First-principles data

DFT (PBEsol) gives the band of the antisymmetric deformation of SiH3 bonded to Si (2 modes per cell) at the reacting site after the step SiH4(g) → SiH3* + H* (at two bonded surface atoms (bare Si and bare Si)) on otherwise H-saturated Si(110) surface (computational cell 1.3 nm² in area) (remark: not checked against measurements; the product may have lower forms) an absolute IR intensity A per cell (E-field perpendicular to the surface) of 3.3 km/mol. DFT (PBEsol) predicts that the band of the antisymmetric N-C stretch of CH3 bonded to N (mixed with the rock of CH3 bonded to N; one mode per cell) at the reacting site after the step O-H* + O-Hf(C5H5)(NMe2)2* → (O)2Hf(C5H5)(NMe2)* + HNMe2 (earlier: HfCp(NMe2)3 binds at O-H and loses NMe2 as HNMe2) on amorphous SiO2 with 4.1 OH per nm² (1.5 nm² cell) (remark: not checked against measurements; one small patch, and a learned potential made the glass; the product may have lower forms; rough, from few k-points) has an IR band intensity per simulation cell (sum over both field directions parallel to the surface) of 36 km/mol. r²SCAN+rVV10 gives the band of the symmetric C-H stretch of CH2 bonded to C and N (one mode per cell) at the reacting site after the step Hf(NEtMe)4 → Hf(NEtMe)3* + NEtMe* on bare (0001) facet of β-phase Si3N4 (computational cell 1.5 nm² in area) (remark: not checked against measurements; the product may have lower forms) an absolute IR intensity A per cell (E-field perpendicular to the surface) of 3.8 km/mol. DFT (PBEsol) gives the band of the antisymmetric C-H stretch of CH3 bonded to N (the higher in wavenumber of 2 such; one mode per cell) at the reacting site after the step SiMe3(NMe2) → SiMe3* + NMe2* on bare m-HfO2(-111) (computational cell 1.3 nm² in area) (remark: not checked against measurements; the product may have lower forms; rough, from few k-points) an IR band intensity per simulation cell (sum over both field directions parallel to the surface) of 29 km/mol.